{"formula": "Mo2W2S7Te", "sg": "P3m1", "case": "-0.8% uniaxial strain along [11-20]", "xc": "rev-vdW-DF2", "hole mass (harmonic mean over directions) [m_e]": 1.289, "energy relative to the unstrained cell [meV/atom]": 0.815, "uniaxial stress, positive in tension [GPa]": -1.698}
{"formula": "Al5Ti4Cu", "sg": "P4/mmm", "case": "+2.25% shear strain between [001] and [110]", "xc": "r2SCAN+D3(BJ)-ATM", "calculated band gap [eV]": 0.0}
{"formula": "NiCoRu4Ta2", "sg": "P4/mmm", "xc": "PBEsol", "volume [Å³ per atom]": 14}
{"formula": "LiCoCl3", "sg": "Cmc21", "case": "no spin", "xc": "rev-vdW-DF2", "volume [Å³ per atom]": 20}